compound & case & method & remark & result \\
\hline
Si dangling bond (backed by two Si and one Ge) with added NH2 near the interface of HfO2/SiO2 on Si0.75Ge0.25(001) strained to Si & interface 1 (upper (001) face of Si0.75Ge0.25 under SiO2), 0.5 Å into Si0.75Ge0.25 & HSE & one site in one model; the site was built around H, so may be tight; a lower structure may be missing; its depth differs with its charge; not checked against measurements & binding energy (positive if bound) relative to a free NH2 radical (charge 0 before and after) 3.88 eV; binding energy (positive if bound) relative to a free NH2 radical (Fermi level at the VBM of Si0.75Ge0.25) 3.88 eV; binding energy (positive if bound) relative to a free NH2 radical (Fermi level at mid-gap of Si0.75Ge0.25) 3.88 eV; binding energy (positive if bound) relative to a free NH2 radical (Fermi level at the CBM of Si0.75Ge0.25) 3.54 eV \\
SiO2 on fully strained Si0.75Ge0.25(110) (a∥ = a_Si) & Si dangling bond (backed by three Si, a centre of the Pb family) with added NH2 near the interface, d_int = 0.8 Å (in Si0.75Ge0.25, from interface #2) & HSE & one site in one model; the site was built around H, so may be tight; a lower structure may be missing; its depth differs with its charge; not checked against measurements & binding energy (positive if bound) relative to a free NH2 radical (charge 0 before and after) 3.24 eV; binding energy (positive if bound) relative to a free NH2 radical (Fermi level at the VBM of Si0.75Ge0.25) 3.24 eV; binding energy (positive if bound) relative to a free NH2 radical (Fermi level at mid-gap of Si0.75Ge0.25) 3.24 eV; binding energy (positive if bound) relative to a free NH2 radical (Fermi level at the CBM of Si0.75Ge0.25) 3.20 eV \\
Ga dangling bond (backed by three N) with added NH2 near the interface of HfO2 on GaN(0001) & Ga-face GaN(0001)/HfO2, interface no. 1, 0.7 Å on the GaN side & r²SCAN & one site in one model; the site was built around H, so may be tight; a lower structure may be missing; the passivant also bonds to other atoms; its depth differs with its charge; not checked against measurements & binding energy (positive if bound) relative to a free NH2 radical (charge 0 before and after) 4.25 eV; binding energy (positive if bound) relative to a free NH2 radical (Fermi level at the VBM of GaN) 2.06 eV; binding energy (positive if bound) relative to a free NH2 radical (Fermi level at mid-gap of GaN) 3.25 eV; binding energy (positive if bound) relative to a free NH2 radical (Fermi level at the CBM of GaN) 4.25 eV \\
Si4O5N2/Si(001) interface & Si dangling bond (backed by three Si, a centre of the Pb family) with added NH2 near the interface, distance from interface 1 into the Si: 0.9 Å & r²SCAN & one site in one model; the site was built around H, so may be tight; a lower structure may be missing; not checked against measurements & binding energy (positive if bound) relative to a free NH2 radical (charge 0 before and after) 2.44 eV; binding energy (positive if bound) relative to a free NH2 radical (Fermi level at the VBM of Si) 2.44 eV; binding energy (positive if bound) relative to a free NH2 radical (Fermi level at mid-gap of Si) 2.44 eV; binding energy (positive if bound) relative to a free NH2 radical (Fermi level at the CBM of Si) 2.44 eV \\